Computed values

Within DFT (r2SCAN), C in Fd-3m is found to have an incompressibility of 450 GPa. In experiments on it, the bulk modulus is 443 GPa (diamond, polycrystal, CVD diamond). Within PET-OMat-S+D3(BJ) (machine-learned potential), GaAuGeSe₄ in I4̄, no. 82 is found to have an incompressibility of 41 GPa. wurtzite InP in P63mc was studied in DFT (PBE), where its incompressibility equals 59 GPa. Measurements on InP (cubic, F-43m) find a bulk modulus of 71 GPa. copper (Cu) was studied in revPBE, where its incompressibility equals 127 GPa. Measurements on Cu (Fm-3m) find a bulk modulus of 139 GPa (extrapolated to 0 K). Co₉MoTa₂ in R3m, no. 160 was studied in MACE-MPA-0 (machine-learned potential), where its incompressibility equals 232 GPa. Within PET-OMat-S (machine-learned potential), ordered Sn₀.₂₅Si₀.₇₅ in P4̄m2, no. 115 (cell parameters taken from GeSi₃) is found to have an incompressibility of 113 GPa. Within SevenNet-l3i5+D3(BJ) (machine-learned potential), GaTlZnO₄ in R3m, no. 160 is found to have an incompressibility of 148 GPa. Within MACE-MPA-0 (machine-learned potential), AlInSc₂O₆ in R3, no. 146 is found to have an incompressibility of 173 GPa. Within DFT (PBEsol), In3As2Sb in P3m1 is found to have an incompressibility of 50 GPa. Within DFT (PBE), ordered Mg₀.₇₅Zn₀.₂₅O in P3m1, no. 156 is found to have an incompressibility of 119 GPa. InPdY in F4̄3m, no. 216 was studied in PET-MAD-S 1.6 (machine-learned potential), where its incompressibility equals 76 GPa. LiCu3Al4O8 in C2 was studied in SevenNet-l3i5 (machine-learned potential), where its incompressibility equals 89 GPa. Y3Al5N8 in Cm was studied in PET-OMat-S (machine-learned potential), where its incompressibility equals 143 GPa. B₆N₅P in Cm, no. 8 was studied in MACE-MPA-0 (machine-learned potential), where its incompressibility equals 297 GPa. Within MACE-MPA-0 (machine-learned potential), LuMg₂ in P6₃/mmc, no. 194 is found to have an incompressibility of 44 GPa. Within PET-OMat-S (machine-learned potential), InSc₃YN₅ in R3m, no. 160 is found to have an incompressibility of 179 GPa.